Calculated properties

Compound, Symmetry, Case, Theory, Remark, Result
PbZrO4, P2/c, "temperature: 900, bands: hse06, carriers: electrons, doping: 19", phonons at Γ and the response to a field (r²SCAN), -, ε_s (AMSET input) 22.1; effective POP energy 68 meV
Nb5W3, Im-3m, -, r2SCAN meta-GGA, -, net spin moment 0.00 μB per atom
SrCaTi2Ge2O10, P21, -, "derived from AMSET without the carriers' screening of phonons (r²SCAN's bands fitted to HSE06's, with spin-orbit coupling), and from the phonons' Boltzmann equation (r²SCAN)", -, p-type zT_max at 900 K with κ_lat extrapolated from 300 K 0.0749
KSrNb2O6F, Ima2, -, r2SCAN meta-GGA, -, incompressibility 111 GPa
Y6BeSe5, C2/m, (10-1)-oriented surface, r2SCAN meta-GGA, -, workfunction 2.91 eV
manganese(II) aluminate spinel, -, "temperature: 300, mass of: Mn, mass: 24.3", "Boltzmann equation in r²SCAN+U, with Mn's mass set to 24.3", without scattering by spins, "b-axis κ_L at room temperature (r2SCAN+U, phonon BTE, one element's mass altered) 22.14 W m-1 K-1; lattice thermal conductivity along the c axis at room temperature (BTE, r2SCAN+U, one element's mass altered) 22.14 W m-1 K-1"
Ba2BiInO6, Fm-3m, -, r²SCAN+rVV10, -, volume per atom 15.0 Å3/atom
KZn4P3, R-3m, -, phonons at Γ and the response to a field (r²SCAN+rVV10), -, ε_s (AMSET input) 23.1; effective POP energy 24 meV
Ti11O18, P1, "wavelength: 633, thickness: 10", r2SCAN meta-GGA, -, "a* (CIE 1976 L*a*b*) 2; b* color value (+ yellow, − blue) 50; C* (CIE L*C*h) 50; integrated solar absorptance A_sol of an optically flat surface 56 %; light transmittance τ_v of a layer of thickness 10 nm under daylight illumination 75 %; spectral width of the hyperbolic region 0.19 eV"
α-PbO2-type calcium dichloride, -, (021)-oriented surface, r2SCAN meta-GGA, -, γ_surf 0.34 J/m2
SrTa2O6, Pnma, temperature: 300, GGA-PBEsol, -, "lattice thermal conductivity along the most conductive direction at room temperature from the Boltzmann transport equation with PBEsol 7.75 W m-1 K-1; average lattice thermal conductivity of the isotopically pure crystal at room temperature (BTE, PBEsol) 4.96 W m-1 K-1; PBEsol-BTE ratio of four-phonon to total scattering for heat-transporting modes at room temperature 5.3 %; Λ_50 (PBEsol phonon BTE, 300 K) 19.8 nm; PBEsol lattice thermal conductivity κ_a at room temperature from the Peierls–Boltzmann equation 3.57 W m-1 K-1; κ_ph,b (300 K, PBEsol BTE) 7.75 W m-1 K-1"
NaTi2O4, Pnma, -, "Meep, on r²SCAN", -, WGP extinction ratio at 248 nm 31.7 dB; wire-grid transmittance T at λ = 248 nm 45 %
CuMnO3F, C2/m, -, r²SCAN+U+rVV10, -, modulus of rigidity 91 GPa; modulus of elasticity in tension 234 GPa
PbTi2O6, Pbcn, -, HSE06 hybrid DFT, -, formation energy from the elements -2.36 eV per atom
HfGaGe, Cmcm, -, r2SCAN meta-GGA, -, volume per atom 17.6 Å3/atom
ScNiCu2, I4/mmm, -, r2SCAN meta-GGA, -, "electrical resistivity of a square nanowire 8 nm wide at room temperature (r2SCAN, with any SOC correction) 18.8 μΩ-cm; Drude momentum relaxation time of electrons at room temperature in r2SCAN, with any spin-orbit coupling correction included 19.2 fs; Ziman resistivity ρ_e-ph at T = 77 K (r²SCAN plus SOC correction, if any) 1.84 μΩ-cm; plasma frequency (r2SCAN, with any SOC correction) 4.74 eV; phonon-limited (1/ρ)(dρ/dT) at room temperature 0.362 % per K; resistivity anisotropy ρ_max/ρ_min (r2SCAN, with any spin-orbit correction) 1.66"
Ba2Lu2O5, Ima2, -, r2SCAN meta-GGA, -, density 7.31 g cm⁻³; energy above the convex hull of competing phases 36 meV/atom; energy of cohesion 6.36 eV per atom
ordered Ba0.5Sr0.5MoO3, P4/mmm, (201)-oriented surface, r2SCAN meta-GGA, -, workfunction 2.48 eV
Ti2CN, R-3m, spin-orbit: if heavy, r2SCAN meta-GGA, -, "r2SCAN logarithmically averaged phonon energy ħω_log, with the spin-orbit coupling correction if any 42.9 meV; defect-free London length λ_L calculated with r2SCAN, including the spin-orbit correction if any 38 nm; ξ_clean (r²SCAN, incl. spin-orbit coupling correction, if any) 320 nm; relative width of the superconducting gap distribution on the Fermi surface in r2SCAN, with any spin-orbit coupling correction 56 %; λ × mean-squared phonon energy from r2SCAN (SOC correction included, if any) 1208 meV²"
ZnMnTeO6, P-31c, -, r²SCAN+U, -, volume per atom 10.7 Å3/atom
Sr2VO4, I4/mmm, -, "r²SCAN, at 300 K with vibrations", -, r2SCAN volume at room temperature including vibrational effects 13.27 Å3/atom
momoiite (Mn3V2Si3O12), -, -, r²SCAN+U, -, modulus of rigidity 63 GPa; modulus of elasticity in tension 167 GPa
Sc2SnTe4, Pnma, "temperature: 300, bands: hse06, carriers: holes, doping: 19", "AMSET without the carriers' screening of phonons (r²SCAN's bands fitted to HSE06's, with spin-orbit coupling)", -, Seebeck coefficient calculated with AMSET at room temperature and a hole concentration of 10¹⁹ cm⁻³ 354 μV/K; AMSET-calculated p-type power factor maximized over carrier concentration at room temperature 4.6 μW/(cm K²); maximum p-type power factor along the best axis at room temperature from AMSET 13.1 μW/(cm K²); AMSET peak σS² along the most favorable axis divided by σS² along the least favorable axis at equal p-type doping and 300 K 42.3; maximum p-type thermoelectric figure of merit at room temperature (assumed κ_L) 0.13
BaLaBi, I4/mmm, -, GGA-PBEsol, -, incompressibility 33 GPa